| Formula | Space group | Theory | Remark | Result |
|---|---|---|---|---|
| α-Ta2C | P-3m1 | DFT-r2SCAN | metallic, and in good metals electrons carry most of the heat | Wiedemann–Franz electronic thermal conductivity at 300 K 52 W/mK; bulk-to-shear modulus ratio 1.84; longitudinal elastic wave velocity (vl) 5.61 km s⁻¹; transverse acoustic velocity 3.15 km s⁻¹; average sound speed v_avg 3.50 km s⁻¹; ΘD 435 K; κL,min 1.2 W/mK |
| V-Co-Rh compound V6CoRh | Pm-3, no. 200 | DFT-r2SCAN | metallic, and in good metals electrons carry most of the heat | Wiedemann–Franz electronic thermal conductivity at 300 K 30 W/mK; bulk-to-shear modulus ratio 1.94; longitudinal elastic wave velocity (vl) 7.05 km s⁻¹; transverse acoustic velocity 3.90 km s⁻¹; average sound speed v_avg 4.34 km s⁻¹; ΘD 552 K; κL,min 1.5 W/mK |
| Mg-Zr-Rh-Ir compound MgZrRhIr | F-43m, no. 216 | DFT-r2SCAN | metallic, and in good metals electrons carry most of the heat | Wiedemann–Franz electronic thermal conductivity at 300 K 78 W/mK; bulk-to-shear modulus ratio 2.17; longitudinal elastic wave velocity (vl) 5.23 km s⁻¹; transverse acoustic velocity 2.80 km s⁻¹; average sound speed v_avg 3.12 km s⁻¹; ΘD 367 K; κL,min 0.94 W/mK |
| Ru3Sc3BP2 | P-62m, no. 189 | DFT-r2SCAN | metallic, and in good metals electrons carry most of the heat | carrier thermal conductivity LσT at 300 K calculated with PBEsol 20 W/mK; bulk-to-shear modulus ratio 1.59; longitudinal elastic wave velocity (vl) 7.15 km s⁻¹; transverse acoustic velocity 4.18 km s⁻¹; average sound speed v_avg 4.64 km s⁻¹; ΘD 572 K; κL,min 1.5 W/mK |
| CuSbSe | Pmn21 | DFT-r2SCAN | metallic, and in good metals electrons carry most of the heat | Wiedemann–Franz electronic thermal conductivity at 300 K 15 W/mK; bulk-to-shear modulus ratio 3.31; longitudinal elastic wave velocity (vl) 3.86 km s⁻¹; transverse acoustic velocity 1.79 km s⁻¹; average sound speed v_avg 2.02 km s⁻¹; ΘD 216 K; κL,min 0.54 W/mK |
| Zr-Ni-Al compound Zr2NiAl8 | P4/mmm, no. 123 | DFT-r2SCAN | metallic, and in good metals electrons carry most of the heat | Wiedemann–Franz electronic thermal conductivity at 300 K 30 W/mK; bulk-to-shear modulus ratio 1.53; longitudinal elastic wave velocity (vl) 7.14 km s⁻¹; transverse acoustic velocity 4.22 km s⁻¹; average sound speed v_avg 4.67 km s⁻¹; ΘD 547 K; κL,min 1.3 W/mK |
| Sc4Zn3Si (scandium zinc silicide) | R-3m, no. 166 | DFT-r2SCAN | metallic, and in good metals electrons carry most of the heat | Wiedemann–Franz electronic thermal conductivity at 300 K 21 W/mK; bulk-to-shear modulus ratio 1.75; longitudinal elastic wave velocity (vl) 5.73 km s⁻¹; transverse acoustic velocity 3.26 km s⁻¹; average sound speed v_avg 3.63 km s⁻¹; ΘD 411 K; κL,min 0.99 W/mK |
| ScZn2Si (scandium zinc silicide) | P4/mmm, no. 123 | DFT-r2SCAN | metallic, and in good metals electrons carry most of the heat | Wiedemann–Franz electronic thermal conductivity at 300 K 74 W/mK; bulk-to-shear modulus ratio 1.34; longitudinal elastic wave velocity (vl) 5.98 km s⁻¹; transverse acoustic velocity 3.66 km s⁻¹; average sound speed v_avg 4.04 km s⁻¹; ΘD 480 K; κL,min 1.2 W/mK |
| HfTi2C3 | Immm | DFT-r2SCAN | metallic, and in good metals electrons carry most of the heat | Wiedemann–Franz electronic thermal conductivity at 300 K 47 W/mK; bulk-to-shear modulus ratio 1.35; longitudinal elastic wave velocity (vl) 8.01 km s⁻¹; transverse acoustic velocity 4.89 km s⁻¹; average sound speed v_avg 5.40 km s⁻¹; ΘD 724 K; κL,min 2.0 W/mK |
| Ba-Cu-Al compound BaCu2Al | P6_3/mmc, no. 194 | DFT-r2SCAN | metallic, and in good metals electrons carry most of the heat | Wiedemann–Franz electronic thermal conductivity at 300 K 35 W/mK; bulk-to-shear modulus ratio 2.42; longitudinal elastic wave velocity (vl) 3.98 km s⁻¹; transverse acoustic velocity 2.06 km s⁻¹; average sound speed v_avg 2.30 km s⁻¹; ΘD 241 K; κL,min 0.56 W/mK |
| Fe-Ni compound Fe5Ni4 | I4/mmm, no. 139 | DFT-r2SCAN | metallic, and in good metals electrons carry most of the heat | carrier thermal conductivity LσT at 300 K calculated with PBEsol 240 W/mK; bulk-to-shear modulus ratio 3.16; longitudinal elastic wave velocity (vl) 5.69 km s⁻¹; transverse acoustic velocity 2.69 km s⁻¹; average sound speed v_avg 3.02 km s⁻¹; ΘD 401 K; κL,min 1.2 W/mK |
| Rh2CuGe (rhodium copper germanide) | Fm-3m, no. 225 | DFT-r2SCAN | metallic, and in good metals electrons carry most of the heat | Wiedemann–Franz electronic thermal conductivity at 300 K 140 W/mK; bulk-to-shear modulus ratio 2.89; longitudinal elastic wave velocity (vl) 5.51 km s⁻¹; transverse acoustic velocity 2.68 km s⁻¹; average sound speed v_avg 3.01 km s⁻¹; ΘD 381 K; κL,min 1.1 W/mK |
| Nb3Ru5B2 | P4/mbm | DFT-r2SCAN | metallic, and in good metals electrons carry most of the heat | Wiedemann–Franz electronic thermal conductivity at 300 K 7.2 W/mK; bulk-to-shear modulus ratio 1.82; longitudinal elastic wave velocity (vl) 7.04 km s⁻¹; transverse acoustic velocity 3.97 km s⁻¹; average sound speed v_avg 4.41 km s⁻¹; ΘD 555 K; κL,min 1.5 W/mK |
| MgPt5As (magnesium platinum arsenide) | P4/mmm, no. 123 | DFT-r2SCAN | metallic, and in good metals electrons carry most of the heat | Wiedemann–Franz electronic thermal conductivity at 300 K 48 W/mK; bulk-to-shear modulus ratio 2.59; longitudinal elastic wave velocity (vl) 4.37 km s⁻¹; transverse acoustic velocity 2.20 km s⁻¹; average sound speed v_avg 2.47 km s⁻¹; ΘD 293 K; κL,min 0.77 W/mK |
| Y-Pd compound Y3Pd4 | R-3, no. 148 | DFT-r2SCAN | metallic, and in good metals electrons carry most of the heat | Wiedemann–Franz electronic thermal conductivity at 300 K 22 W/mK; bulk-to-shear modulus ratio 3.83; longitudinal elastic wave velocity (vl) 4.10 km s⁻¹; transverse acoustic velocity 1.81 km s⁻¹; average sound speed v_avg 2.04 km s⁻¹; ΘD 221 K; κL,min 0.57 W/mK |
| Sc5As4Se | I4/m, no. 87 | DFT-r2SCAN | metallic, and in good metals electrons carry most of the heat | carrier thermal conductivity LσT at 300 K calculated with PBEsol 44 W/mK; bulk-to-shear modulus ratio 1.45; longitudinal elastic wave velocity (vl) 6.00 km s⁻¹; transverse acoustic velocity 3.59 km s⁻¹; average sound speed v_avg 3.98 km s⁻¹; ΘD 433 K; κL,min 0.98 W/mK |
| W-Pt-Cu compound WPt3Cu2 | P4/mmm, no. 123 | DFT-r2SCAN | metallic, and in good metals electrons carry most of the heat | carrier thermal conductivity LσT at 300 K calculated with PBEsol 63 W/mK; bulk-to-shear modulus ratio 2.47; longitudinal elastic wave velocity (vl) 4.54 km s⁻¹; transverse acoustic velocity 2.33 km s⁻¹; average sound speed v_avg 2.61 km s⁻¹; ΘD 321 K; κL,min 0.88 W/mK |
| InNb4C2Se | P-6m2, no. 187 | DFT-r2SCAN | metallic, and in good metals electrons carry most of the heat | Wiedemann–Franz electronic thermal conductivity at 300 K 23 W/mK; bulk-to-shear modulus ratio 1.76; longitudinal elastic wave velocity (vl) 6.17 km s⁻¹; transverse acoustic velocity 3.50 km s⁻¹; average sound speed v_avg 3.90 km s⁻¹; ΘD 467 K; κL,min 1.2 W/mK |
| Y-Fe-Ru compound Y2FeRu3 | R-3m, no. 166 | DFT-r2SCAN | metallic, and in good metals electrons carry most of the heat | carrier thermal conductivity LσT at 300 K calculated with PBEsol 16 W/mK; bulk-to-shear modulus ratio 3.96; longitudinal elastic wave velocity (vl) 4.89 km s⁻¹; transverse acoustic velocity 2.13 km s⁻¹; average sound speed v_avg 2.40 km s⁻¹; ΘD 276 K; κL,min 0.76 W/mK |
| Y3PtAl3Ge2 | P-62m | DFT-r2SCAN | metallic, and in good metals electrons carry most of the heat | Wiedemann–Franz electronic thermal conductivity at 300 K 9.5 W/mK; bulk-to-shear modulus ratio 1.70; longitudinal elastic wave velocity (vl) 5.21 km s⁻¹; transverse acoustic velocity 2.99 km s⁻¹; average sound speed v_avg 3.32 km s⁻¹; ΘD 365 K; κL,min 0.85 W/mK |
| Ta5Se2 (tantalum selenide) | I4/mmm, no. 139 | r2SCAN+rVV10 | metallic, and in good metals electrons carry most of the heat | electronic part of the thermal conductivity (WF law, r2SCAN, 300 K) 12 W/mK; bulk-to-shear modulus ratio 1.91; longitudinal elastic wave velocity (vl) 3.36 km s⁻¹; transverse acoustic velocity 1.87 km s⁻¹; average sound speed v_avg 2.08 km s⁻¹; ΘD 233 K; κL,min 0.56 W/mK |
| LaAg2Si2 (lanthanum silver silicide) | I4/mmm, no. 139 | DFT-r2SCAN | metallic, and in good metals electrons carry most of the heat | Wiedemann–Franz electronic thermal conductivity at 300 K 50 W/mK; bulk-to-shear modulus ratio 1.65; longitudinal elastic wave velocity (vl) 5.05 km s⁻¹; transverse acoustic velocity 2.92 km s⁻¹; average sound speed v_avg 3.25 km s⁻¹; ΘD 357 K; κL,min 0.83 W/mK |
| Ti3N2 (titanium nitride) | R-3c, no. 167 | DFT-r2SCAN | metallic, and in good metals electrons carry most of the heat | Wiedemann–Franz electronic thermal conductivity at 300 K 17 W/mK; bulk-to-shear modulus ratio 1.68; longitudinal elastic wave velocity (vl) 9.19 km s⁻¹; transverse acoustic velocity 5.29 km s⁻¹; average sound speed v_avg 5.88 km s⁻¹; ΘD 784 K; κL,min 2.2 W/mK |
| Zr2NbSi2 | P4/mbm | DFT-r2SCAN | metallic, and in good metals electrons carry most of the heat | Wiedemann–Franz electronic thermal conductivity at 300 K 51 W/mK; bulk-to-shear modulus ratio 1.43; longitudinal elastic wave velocity (vl) 7.03 km s⁻¹; transverse acoustic velocity 4.23 km s⁻¹; average sound speed v_avg 4.67 km s⁻¹; ΘD 533 K; κL,min 1.3 W/mK |
| Ta-Pd-Al compound TaPdAl | I4mm, no. 107 | DFT-r2SCAN | metallic, and in good metals electrons carry most of the heat | Wiedemann–Franz electronic thermal conductivity at 300 K 49 W/mK; bulk-to-shear modulus ratio 2.16; longitudinal elastic wave velocity (vl) 5.22 km s⁻¹; transverse acoustic velocity 2.79 km s⁻¹; average sound speed v_avg 3.12 km s⁻¹; ΘD 373 K; κL,min 0.97 W/mK |
| ScHfP2 (scandium hafnium phosphide) | I4_1/amd, no. 141 | DFT-r2SCAN | metallic, and in good metals electrons carry most of the heat | Wiedemann–Franz electronic thermal conductivity at 300 K 38 W/mK; bulk-to-shear modulus ratio 1.51; longitudinal elastic wave velocity (vl) 6.06 km s⁻¹; transverse acoustic velocity 3.59 km s⁻¹; average sound speed v_avg 3.98 km s⁻¹; ΘD 451 K; κL,min 1.1 W/mK |
| TiP-type ZrAs | P63/mmc | DFT-r2SCAN | metallic, and in good metals electrons carry most of the heat | Wiedemann–Franz electronic thermal conductivity at 300 K 20 W/mK; bulk-to-shear modulus ratio 1.78; longitudinal elastic wave velocity (vl) 5.73 km s⁻¹; transverse acoustic velocity 3.25 km s⁻¹; average sound speed v_avg 3.61 km s⁻¹; ΘD 393 K; κL,min 0.91 W/mK |
| Ni-Bi compound NiBi2 | C2/m, no. 12 | DFT-r2SCAN | metallic, and in good metals electrons carry most of the heat | Wiedemann–Franz electronic thermal conductivity at 300 K 21 W/mK; bulk-to-shear modulus ratio 2.31; longitudinal elastic wave velocity (vl) 2.50 km s⁻¹; transverse acoustic velocity 1.31 km s⁻¹; average sound speed v_avg 1.47 km s⁻¹; ΘD 151 K; κL,min 0.34 W/mK |
| Ti4Ru5Zn | P4/mmm | DFT-r2SCAN | metallic, and in good metals electrons carry most of the heat | Wiedemann–Franz electronic thermal conductivity at 300 K 62 W/mK; bulk-to-shear modulus ratio 2.07; longitudinal elastic wave velocity (vl) 6.40 km s⁻¹; transverse acoustic velocity 3.47 km s⁻¹; average sound speed v_avg 3.88 km s⁻¹; ΘD 476 K; κL,min 1.3 W/mK |
| Mg-Pd-Zn-Ga compound MgPd4Zn2Ga | P4/mmm, no. 123 | DFT-r2SCAN | metallic, and in good metals electrons carry most of the heat | Wiedemann–Franz electronic thermal conductivity at 300 K 120 W/mK; bulk-to-shear modulus ratio 3.23; longitudinal elastic wave velocity (vl) 4.65 km s⁻¹; transverse acoustic velocity 2.18 km s⁻¹; average sound speed v_avg 2.45 km s⁻¹; ΘD 300 K; κL,min 0.85 W/mK |
| Ta2GaB (tantalum gallium boride) | P6_3/mmc, no. 194 | DFT-r2SCAN | metallic, and in good metals electrons carry most of the heat | Wiedemann–Franz electronic thermal conductivity at 300 K 50 W/mK; bulk-to-shear modulus ratio 1.57; longitudinal elastic wave velocity (vl) 5.29 km s⁻¹; transverse acoustic velocity 3.10 km s⁻¹; average sound speed v_avg 3.44 km s⁻¹; ΘD 417 K; κL,min 1.1 W/mK |
| Hf4C2AsSe | P-6m2, no. 187 | DFT-r2SCAN | metallic, and in good metals electrons carry most of the heat | Wiedemann–Franz electronic thermal conductivity at 300 K 27 W/mK; bulk-to-shear modulus ratio 1.45; longitudinal elastic wave velocity (vl) 5.36 km s⁻¹; transverse acoustic velocity 3.21 km s⁻¹; average sound speed v_avg 3.55 km s⁻¹; ΘD 421 K; κL,min 1.0 W/mK |